{"formula": "Li2CuS2", "sg": "Pmm2", "case": "neutral Cu vacancy, 30-atom cell, from the pure elements", "xc": "DFT (PBE)", "defect formation energy [eV]": 1.66}
{"formula": "cubic copper diselenide(001) slab", "sg": "No. 205", "case": "12.1 Å thick", "xc": "DFT (PBEsol)", "E_surf [J/m2]": 0.27}
{"formula": "tetragonal CuZr2(001) slab", "case": "11.0 Å thick", "xc": "DFT (PBEsol)", "E_surf [J/m2]": 2.31}
{"formula": "NbSiC2", "sg": "P63mc", "xc": "rVV10", "D(E) averaged from about 0.4 eV below to about 0.4 eV above E_F [states/eV per atom]": 0.405}
{"formula": "rhombohedral TaNbCN(11-20) slab", "sg": "No. 160", "case": "6.3 Å thick", "xc": "PET-OMat-S (machine-learned potential)", "E_surf [J/m2]": 2.48}
{"formula": "tetragonal Hf2TiC3", "sg": "No. 139", "case": "C-site N (next to 5 Hf and 1 Ti), 1-in-15 replacement", "xc": "optB86b-vdW", "D(E) averaged from about 0.4 eV below to about 0.4 eV above E_F [states/eV per atom]": 0.164}
{"formula": "tetragonal WMoN(100) slab", "sg": "No. 119", "case": "6.3 Å thick", "xc": "DFT (PBEsol)", "mean nearest-neighbour distance [Å]": 2.068, "slab thickness between the outermost nuclei [Å]": 4.580, "shortest interatomic distance [Å]": 2.003}
{"formula": "orthorhombic ordered Hf0.5Ti0.5Ge", "sg": "No. 38", "xc": "DFT (PBE)", "V/N [Å3/atom]": 17.7}
{"formula": "rock-salt cadmium monosulfide(110) slab", "case": "5.7 Å thick", "xc": "DFT (PBEsol)", "work function [eV]": 5.00, "expt.": "CdS (P63mc): work function 4.7 eV"}
{"formula": "Si3GeO8", "sg": "P-4m2", "xc": "SevenNet-0 (machine-learned potential)", "remark": "doubtful: the cell and its end members may not have kept one structure", "ΔH_mix relative to SiO2 (Fd-3m) and GeO2 (Fd-3m) [meV/atom]": 5.194}
{"formula": "trigonal In3AsSb2(11-20) slab", "sg": "No. 164", "case": "6.2 Å thick", "xc": "PBEsol+D3(BJ)", "work function [eV]": 4.22}
{"formula": "rhombohedral zinc silicon nitride(11-20) slab", "sg": "No. 160", "case": "9.3 Å thick", "xc": "PBE+D3", "EA [eV]": 4.27}